Simulation summary

cubic perovskite HgCsF₃ (Pm-3m)
functional: DFT (PBEsol)
remark: doubtful
orientationally averaged effective hole mass (harmonic average): 0.847 m0

rock-salt RbI (Fm-3m)
functional: r2SCAN meta-GGA
orientationally averaged effective hole mass (harmonic average): 1.185 m0